First-principles data

At the r2SCAN+rVV10 level, NaTl2NbSe4 (I-4) shows a m_e* (DOS) of 7.9 mₑ, an effective density of states for electrons at T = 300 K of 5.6e+20 per cm³, an energy separation to the next conduction band of 0.20 eV, a valence-band hole effective mass of 2.9 mₑ, a density of states effective mass of holes of 4.2 mₑ and an effective density of states at the valence band edge at 300 K of 2.2e+20 per cm³.